compound	space group	case	functional	remark	S (600 K, doping 1e+18 cm⁻³) [μV K⁻¹]	S (600 K, doping 1e+19 cm⁻³) [μV K⁻¹]	S (600 K, doping 1e+20 cm⁻³) [μV K⁻¹]	S (600 K, doping 1e+21 cm⁻³) [μV K⁻¹]
Sr₂Ca₂P₂O	I4/mmm	hole carriers	r2SCAN+SOC	-	667	469	275	100
rock-salt calcium monosulfide	Fm-3m	hole carriers	r2SCAN+SOC	-	643	445	256	106
antifluorite dilithium oxide	-	n-type carriers	HSE06+SOC	-	-594	-397	-207	-66
ordered Ba₀.₅Sr₀.₅MgF₄	I-4	hole carriers	r2SCAN+SOC	The holes are so heavy that they may hop rather than move in bands, which the calculation assumes	863	665	467	270